First-principles data

According to DFT (LDA), YAgSe2 (P3m1, No. 156) has an electron effective mass m* of 0.18 m₀.